[r²SCAN (on a learned potential's structure, mesh ang: 32, spin orbit: True)] Σ5(210) GB in Ir with interstitial Si at site 1: segregation energy per defect = -1.40 eV
[HSE06] B jump along Si⁰–Si³⁺–O at Si(110)/SiO2 (model E, entry 6, d_Si–Si = 2.39 Å, θ_Si–O–Si = 125°, q = +1): energy change in the hop = -0.510 eV
[the mean of r²SCAN and BEEF-vdW] O adsorbed on monolayer Pd on Au(111) after exposure to 10 L of O2 at 450 K: adsorption energy of the last O atoms = -1.25 eV, mean O adsorption energy = -1.34 eV
[a tunnelling model on HSE06+SOC] B substituting for Si in atomic layer 1 of the interface between amorphous Hf0.50Si0.50 and Si (site 2, coordinated by 1 Hf and 3 Si, sample 4): log10 of the contact resistivity in Ω cm² = -8.33